Calculated properties

Formula; Symmetry; Case; Functional; Remark; Result
clean GaAs(110) with adsorbed CF₄; -; intact molecule, surface coverage 0.74 nm^-2; r2SCAN+rVV10; -; "adsorption-induced deformation energy of the surface 0.00 eV; E_def(adsorbate) 0.00 eV; interaction energy between the deformed adsorbate and the deformed surface -0.23 eV; E_ads,nl (nonlocal dispersion part of the adsorption energy) -0.16 eV; zero-point vibrational energy difference upon adsorption 0.01 eV; highest harmonic wavenumber of the adsorbate 1250 cm-1"
wurtzite AlN; P63mc; Ir on Al's site, charge -1, spin 3/2, about C3v symmetry, nucleus: Al with 4 N at 1.89 Å, 5.12 Å from the atom with the most spin; DD-PBE0 on HSE06 geometries; the isotropic part lacks core polarization; "²⁷Al isotropic hyperfine coupling constant 3.05 MHz; ²⁷Al anisotropic hyperfine constant b (A∥ = a + 2b) 0.37 MHz"
H interstitial in amorphous In-Sn-Zn-O (In:Sn:Zn = 3:1:2); -; -; HSE06 (relaxed in HSE06); "a learned potential made the glass; not checked against measurements; some of its traps are shallow in r2SCAN, and may ionise in a larger cell"; σ[E(OH + 2 adjacent trapped e⁻) − E(hydride)] across sites for q = -1 0.38 eV
pristine (101) facet of anatase TiO₂; -; "surface O atom (bonded to 2 Ti, and to Hf of the adsorbate; level with the adsorbate-free surface's top heavy atom; one of 3 alike) beside the adsorbed product of the step Hf(NMe2)3* → Hf(NMe2)2* + NMe2* (earlier: Hf(NMe2)4 dissociates at its bond to NMe2), adsorption density 0.86 nm⁻²"; r2SCAN ΔSCF on r2SCAN+rVV10 geometries; "its lab check passed, but had no case like this; the product may have lower forms"; "O 1s core-level binding energy (CLBE, from the surface's pre-adsorption vacuum level, aligned to one measured peak) 535.58 eV; O 1s relative binding energy (substrate line set to zero) 0.00 eV; initial-state contribution to the O 1s core-level shift relative to the substrate peak -0.18 eV; O 1s final-state shift vs. the substrate line 0.18 eV"